Calculated properties

Calculations on Ti4CO4 in P-3, trigonal with r2SCAN+rVV10 yield a formation energy of -2.66 eV/atom.

Calculations on Ta2O2N in P-3, trigonal with r²SCAN yield a formation energy of -2.18 eV/atom.

Calculations on Ta5B3 (tantalum boride) in P2/m, monoclinic with r²SCAN yield a formation energy of -0.68 eV/atom.

Calculations on MoRe2Os5C2 (molybdenum rhenium osmium carbide) in P-6m2, hexagonal with r²SCAN yield a formation energy of -0.03 eV/atom.

With r2SCAN+rVV10, we obtain for ScSiBi4 in P-1 a formation energy of -0.23 eV/atom.

Calculations on In3O4 (indium oxide) in C2/m, monoclinic with r²SCAN yield a formation energy of -1.63 eV/atom.

Calculations on PbZr3O2 (lead zirconium oxide) in Cmcm, orthorhombic with r2SCAN+rVV10 yield a formation energy of -1.96 eV/atom.

Calculations on Hf2Si3Bi2 in P1, triclinic with r2SCAN+rVV10 yield a formation energy of -0.43 eV/atom.

Calculations on Zn2Al5P9 (zinc aluminum phosphide) in I-4m2, tetragonal with r²SCAN yield a formation energy of -0.49 eV/atom.

Calculations on Th4Pt4CdBi intermetallic in P4/m, tetragonal with r²SCAN yield a formation energy of -1.15 eV/atom.

Calculations on CaYMnZrO6 in Cc, monoclinic with r²SCAN yield a formation energy of -3.24 eV/atom.

Calculations on TiCrSi2 (titanium chromium silicide) in Pbam, orthorhombic with r²SCAN yield a formation energy of -0.49 eV/atom.